We ran r2SCAN meta-GGA on an O atom (bonded to 3 Ga at 1.82 to 2.04 Å) in amorphous In-Ga oxide (In:Ga = 1:5) (defect-free, quenched sample 1) (remark: such values missed their lab check; a learned potential made the glass) and found that its NQCC C_Q for ¹⁷O is 5.76 MHz and its asymmetry parameter of the nuclear quadrupole interaction is 0.45.
We ran r2SCAN ΔSCF on r2SCAN+rVV10 geometries on a C atom (in C9H23Al2O2; bonded to H, O and 2 C; one of 2 alike) of the adsorbed product of the step O-SiMe3* + [AlMe2(OiPr)]2 → O-Al2Me3(OiPr)2* + SiMe4 (earlier: SiMe3(NMe2) binds at O-H and loses NMe2 as HNMe2) on α-cristobalite SiO2(101) with 4.9 Q³ silanols/nm² (surface coverage 0.61 nm⁻²) (remark: its lab check passed, but had no case like this; the product may have lower forms) and found that its C 1s BE (vs. E_vac of the adsorbate-free surface, one-point calibration to experiment) is 292.20 eV.
When the Ti_Co defect 0.9 Å beneath the Co/Si-terminated (100) surface of CoSi is calculated with rev-vdW-DF2 (remark: this method missed its lab check on pure metals), the energy of segregation from the corresponding site 4.3 Å deep to this site (negative if favorable) is -1.36 eV.
We ran HSE06 on r2SCAN geometries on an O atom (bonded to 2 In and 2 Ga at 1.86 to 2.33 Å) in a-In-Ga-O (cation ratio In:Ga = 1:2) (quenched sample no. 1, free of defects) (remark: such values missed their lab check; a learned potential made the glass) and found that its NQCC C_Q for ¹⁷O is 3.10 MHz.
We ran r2SCAN with semicore states on an O atom (bonded to 4 Zn at 1.94 to 2.21 Å) in a-Ga-Zn-O (cation ratio Ga:Zn = 1:5) (quenched sample no. 2, free of defects) (remark: such values missed their lab check; a learned potential made the glass) and found that its NQCC C_Q for ¹⁷O is 2.49 MHz.
We ran r2SCAN ΔSCF on r2SCAN+rVV10 geometries on a surface O atom (bonded to 2 H and Zn; donating 2 H bonds to O; 0.6 Å above the adsorbate-free surface's top heavy atom) beside reacted SiMe3Cl (split into C3H9Si (on O) and Cl (on Zn)) on hydroxylated wurtzite ZnO(0001), with 5.6 bridging OH per nm² (coverage 0.92 per nm²) (remark: its lab check passed, but had no case like this; the slab has an unscreened polarization field; the slab's own field lowers the top's lines by roughly 0.2 eV against the substrate's; other products may be lower) and found that its O 1s BE (vs. E_vac of the adsorbate-free surface, one-point calibration to experiment) is 535.55 eV, its EB(O 1s) − EB(substrate O 1s) is 2.27 eV and its initial-state O 1s chemical shift referenced to the substrate signal is 0.58 eV.
When a shorted capacitor of wurtzite Al0.67Sc0.33N (0001) between Al-ended IrAl(001) electrodes (8 cation planes thick, ordered alloy with zigzag chains of the rarer cation, CsCl-type IrAl strained to fit the film, abrupt single-domain model, planes counted from the interface that the polarization points away from) is calculated with r2SCAN+rVV10 (remark: not checked against measurements; the electrode is strained by up to 5.7%), the mean net Bader charge on the cations of cation layer 7 is 2.22 e and the mean net Bader charge on the cations of cation layer 8 is 2.02 e.
We ran r2SCAN meta-GGA on O on C's site next to interstitial H in 4H-SiC (P63mc) (4H polytype, charge +1, C1 symmetry, local vibrational mode: the highest of 4, mainly a stretch of Si-H) (remark: the structure may be metastable in r2SCAN; rough, as the stretch pulls hard on its neighbours) and found that its Δω_harm (H→D at the defect) is -625.8 1/cm and its harmonic isotopic frequency ratio ω_H/ωD (D substituted for the H atom of the defect) is 1.395.
When a free-standing (101) film of 6 cation layers cut from polar orthorhombic (Pca21) ZrO2 (polar axis c, 1×2 cell, with 1 × (O²⁻ added on the positive face and O²⁻ taken off on the negative face) per 74 Å² cell) is calculated with r2SCAN+rVV10 (remark: not checked against measurements), the mean d(M–O_2c) at the P⁻ surface is 2.03 Å, the avg. O Bader charge (bound to 2 cations, negative polar face) is -1.28 e, the mean d(M–O_3c) at the P⁻ surface is 2.14 Å and the avg. O Bader charge (bound to 3 cations, negative polar face) is -1.32 e.
When MoO(C6H6)* dissociation to Mo(C6H6)* + O* at the (111) surface of molybdenum is calculated with r2SCAN+rVV10//rev-vdW-DF2 (remark: this method puts whole depositions too far uphill), the reaction energy at infinite separation of the adsorbed species is 0.01 eV.
We ran r2SCAN meta-GGA on an O atom (neighbours Zn at 1.92 Å (which has 4 O), Zn at 1.95 Å (4 O), In at 2.04 Å (2 O); 3.54 Å from the defect) at an O vacancy holding one H (charge 0; as H on metal; the missing O was bonded to 2 In and 1 Ga; nearest metals Ga at 1.8 Å, In at 2.0 Å, In at 3.0 Å, Zn at 3.1 Å and In at 3.8 Å) in amorphous InGaZnO4 of low density (4.75 g/cm³) (remark: not checked against measurements; a learned potential made the glass; this form is never the stable one in HSE06) and found that its isotropic component of the ¹⁷O hyperfine tensor is -59.0 MHz, its principal ¹⁷O hyperfine coupling constant of smallest magnitude is -35.0 MHz, its principal ¹⁷O HFCC (middle in magnitude) is -35.0 MHz and its ¹⁷O HFC tensor principal value of greatest magnitude is -106 MHz.
When bond scission in Ta(NH2)(HI)I3* to give Ta(NH2)I3* and HI* on the N-terminated ε-TaN(10-11) slab is calculated with r2SCAN+rVV10//rev-vdW-DF2 (remark: the same calculation in rev-vdW-DF2 missed its lab check; further bonds break past the saddle), the barrier height from the adsorbed reactant to the transition state is 0.24 eV.
We ran transition-state theory on optB88-vdW//r2SCAN+rVV10 on the reaction [C3H9O3Si]* + Hf(NMe2)4 → NMe2* + [C3H9O3Si]Hf(NMe2)3* (Hf(NMe2)4 = tetrakis(dimethylamido)hafnium) at a full inhibitor layer of trimethoxy(phenyl)silane (bound by SiPh(OMe)3 → SiC9H13O3* + ½ H2; 1.3 per nm²) on bare W(110) (1.48 nm² cell, gas at 10 Pa) (remark: not checked against measurements; from a constrained structure, not a true saddle; with estimated vibrations) and found that its lg(k/s⁻¹) for the reaction starting from the adsorbed state, 250 °C is -4.2.
When CaGa (Cmcm) (at the r2SCAN equilibrium geometry, lattice constants ordered a < c < b) is calculated with r2SCAN + Boltzmann transport with a constant mean free path (remark: not checked against measurements; the lattice has imaginary phonons at 295 K in one or more functionals), the orbital magnetoresistance with the field perpendicular to the current (three-axis average, field × mean free path = 100 T nm) is 0.74 %, the orbital magnetoresistance with the field perpendicular to the current (three-axis average, field × mean free path = 1000 T nm) is 25 %, the orbital contribution to the longitudinal magnetoresistance at Bλ = 100 T nm, averaged over x, y and z is 0.20 % and the orbital contribution to the longitudinal magnetoresistance at Bλ = 1000 T nm, averaged over x, y and z is 5.2 %.
When the gas-phase reaction SiF(OMe)3 → SiF(OMe)2 + OMe is calculated with r2SCAN-D4//PBE0-D3(BJ) (remark: not checked against measurements), the ΔH_diss(298 K) of the bond is 482.8 kJ mol⁻¹.
When an AB-type thermal ALD process (A = [RhCl(PF3)2]2, B = Si2H6) for RhSi on Si-terminated RhSi(011) in the MnP structure (lattice constants b < a < c) (doses: 10 Pa for 2 s then 100 Pa for 10 s, with 5 s purges) is calculated with a mean-field microkinetic model on optB88-vdW//rev-vdW-DF2 (worse than guessing on published processes) (remark: this model missed its lab check; growth from the precursor alone may be false; some by-products' volatility is assumed; saturation is unsure, as dense layers rebuild the surface; no growth of RhSi, with solid SiP favoured; that may be false, as this functional puts deposition too far uphill), the net Rh loading per cycle at T = 200 °C is 0.056 atoms/nm² and the net Si loading per cycle at T = 200 °C is 0.074 atoms/nm².